Simulation summary

formula & symmetry & case & method & remark & max. power factor/τ (T = 300 K) [×10¹⁰ W/(m K² s)] & max. power factor/τ (T = 600 K) [×10¹⁰ W/(m K² s)] & max. power factor/τ (T = 900 K) [×10¹⁰ W/(m K² s)] \\
\hline
orthorhombic HfMgN$_2$ & No. 62 & p-type carriers & r2SCAN + spin-orbit coupling & - & 4.9 & 14 & 28 \\
cubic TlI & - & free carriers (electrons) & r2SCAN + spin-orbit coupling & The undoped crystal's own electrons and holes change the coefficient by 10 μV/K or more up to 10¹⁸ per cm³ at 900 K, and the second set's often at heavier doping and lower temperature too. Those values hang on the gap, and on giving electrons and holes the same relaxation time. r2SCAN usually makes a gap too narrow. HSE06 gives these bands a gap of 1.26 eV & 2.1 & 5.8 & 11 \\
tetragonal Ti$_2$SrBaO$_6$ & No. 123 & p-type carriers & HSE06 + spin-orbit coupling & - & 33 & 68 & 92 \\
cubic CaKCl$_3$ & - & p-type carriers & HSE06 + spin-orbit coupling & - & 26 & 47 & 59 \\